Calculated properties

r2SCAN run on tetragonal Sr₂Mn₃Bi₂O₂ (I4/mmm), spin-unpolarized finished: computed VBM–CBM gap = 0.0 eV
mBJ run on tetragonal KAlTe₂ (P4₂/m), under biaxial strain of +3% in the (001) plane, other dimensions fixed finished: computed VBM–CBM gap = 3.0 eV
PBEsol run on monoclinic Fe₃Ag₅CoNi (Pm) finished: ΔHf = 0.4 eV atom⁻¹
LDA run on hexagonal MnOs₆Ga (P6̄m2) finished: incompressibility = 379 GPa
LDA run on cubic Pt₇Cu (Fm3̄m), -1% [111] uniaxial strain finished: DOS within ~0.2 eV of EF = 1.213 states/eV per atom
PBEsol run on monoclinic Na₃Mn₂BiO₆ (C2) (remark: doubtful) finished: hole effective mass mh* harmonically averaged over directions = 1.834 mₑ
optPBE-vdW run on monoclinic LuAu₃As₂ (C2/m), in the unit cell of LaAu₃As₂ (remark: doubtful: a control may not isolate what it is meant to, or may not be quite as described) finished: DOS within ~0.4 eV of EF = 0.356 states/eV per atom
MACE-MPA-0 (machine-learned potential) run on SnC2N4 (Pn-3m) finished: cell volume per atom = 30 Å^3/atom